Compound, Case, Theory, Remark, Result
hcp Cd, r2SCAN-relaxed structure, r2SCAN + SOC + Boltzmann transport with a constant relaxation time, the same calculation in r2SCAN missed its lab check on Hall coefficients for a constant mean free path; the mean Hall coefficient's sign depends on the scattering that is assumed, ordinary weak-field Hall coefficient at 295 K (negative if electron-like) (field along a) -0.966 ×10⁻¹⁰ m³/C; ordinary weak-field Hall coefficient at 295 K (negative if electron-like) (field along c) 1.39 ×10⁻¹⁰ m³/C; ordinary weak-field Hall coefficient at 295 K (negative if electron-like) (averaged over directions) -0.180 ×10⁻¹⁰ m³/C
the first transition state in the aqueous cleavage of the Si-O bond of Si(OH)2-O in the ring Si(OH)2O(Si(OH)2O)2 (a cluster model of strained SiO2) by HF2⁻, "3 further explicit waters, etchant at 1 mol/L, associative path; at this point: Si-F forms", B3LYP-D4/C-PCM, -, Si-O distance (bond to the leaving group) 1.669 Å; magnitude of the imaginary frequency 157 cm-1; Si-F distance (forming bond) 2.297 Å; angle between the forming bond and the bond to the leaving group 175 degrees